Ag3Cu3P2S8 (P1), Pb dopant on an Ag site (Pb_Ag) (site 3 of 3), 1/6 substitution
functional: HSE06 hybrid DFT
a: 6.348 Å
cell parameter along the b axis: 6.352 Å
c: 7.989 Å
avg. dopant–NN distance (4 neighbors): 2.881 Å
volumetric strain based on volume per atom: 2.606 %

CdSe (Fm-3m), Mn substituting for Cd, 1 in 16
functional: DFT (PBEsol)
a: 5.621 Å
avg. dopant–NN distance (6 neighbors): 2.680 Å
volumetric strain based on volume per atom: -1.052 %

Sr3Ti2RhO9 (P-3m1), Bi dopant on a Ti site (Bi_Ti), 1/6 substitution
functional: r2SCAN meta-GGA
a: 5.578 Å
c: 6.827 Å
avg. dopant–NN distance (6 neighbors): 2.047 Å
volumetric strain based on volume per atom: 2.727 %

Al, (10-11) film, about 11 Å thick
functional: DFT (PBEsol)
a: 2.840 Å
cell parameter along the b axis: 10.56 Å
average nearest-neighbor distance: 2.827 Å
thickness t measured between outermost atomic centres: 9.028 Å

HfSnS2Se2 (P3m1), Br dopant on a Se site (Br_Se) (site 2 of 4), 1/16 substitution
functional: r²SCAN+D3(BJ)
a: 3.726 Å
c: 24.36 Å
avg. dopant–NN distance (3 neighbors): 2.866 Å
volumetric strain based on volume per atom: 0.444 %

VRu2Zn (Immm)
functional: r2SCAN meta-GGA
a: 4.217 Å
cell parameter along the b axis: 4.216 Å
c: 5.959 Å
crystal density: 9.983 g/cm^3
average nearest-neighbor distance: 2.581 Å
average nearest-neighbor distance around V (CN = 8): 2.581 Å

ordered Sn0.1Si0.9 (Cm), Al dopant on a Si site (Al_Si) (site 4 of 5), 1/45 substitution
functional: r2SCAN meta-GGA
a: 6.815 Å
cell parameter along the b axis: 19.67 Å
c: 3.922 Å
avg. dopant–NN distance (4 neighbors): 2.478 Å
volumetric strain based on volume per atom: 0.427 %

L12 TiRh3, Hf dopant on a Ti site (Hf_Ti), 1/8 substitution
functional: r2SCAN meta-GGA
a: 3.833 Å
avg. dopant–NN distance (12 neighbors): 2.748 Å
volumetric strain based on volume per atom: 0.990 %

A15 Nb3Ge, Rh dopant on a Ge site (Rh_Ge), 1/8 substitution
functional: r2SCAN meta-GGA
a: 5.146 Å
avg. dopant–NN distance (12 neighbors): 2.891 Å
volumetric strain based on volume per atom: -0.069 %

D019 Ti3In, Cd dopant on a Ti site (Cd_Ti), 1/18 substitution
functional: r2SCAN meta-GGA
a: 5.932 Å
c: 4.779 Å
avg. dopant–NN distance (12 neighbors): 2.975 Å
volumetric strain based on volume per atom: 0.903 %

Y3Se2 (R-3c)
functional: DFT (PBEsol)
a: 6.839 Å
c: 19.49 Å
crystal density: 5.358 g/cm^3
average nearest-neighbor distance: 2.766 Å
closest atom–atom distance: 2.766 Å

TiFe2Al (P4/mmm)
functional: r2SCAN meta-GGA
a: 4.076 Å
c: 2.929 Å

Hf5In2, (100) film, film thickness ~13 Å, {211}-oriented with respect to the parent cubic axes
functional: DFT (PBEsol)
a: 3.102 Å
cell parameter along the b axis: 7.642 Å
average nearest-neighbor distance: 2.989 Å
thickness t measured between outermost atomic centres: 11.28 Å

CdIn4As4Se (R3m), S substituting for As (site 1 of 4), 1 in 16
functional: r2SCAN meta-GGA
a: 4.344 Å
c: 52.69 Å
avg. dopant–NN distance (4 neighbors): 2.670 Å
volumetric strain based on volume per atom: 0.412 %

Ca8PN4 (F-43m), C substituting for N, 6.25% C
functional: r2SCAN meta-GGA
a: 10.58 Å
avg. dopant–NN distance (6 neighbors): 2.531 Å
volumetric strain based on volume per atom: 0.875 %

Sc2NiGa (P4/mmm)
functional: r2SCAN meta-GGA
a: 3.235 Å
c: 6.546 Å
crystal density: 5.292 g/cm^3
average nearest-neighbor distance: 2.780 Å
closest atom–atom distance: 2.745 Å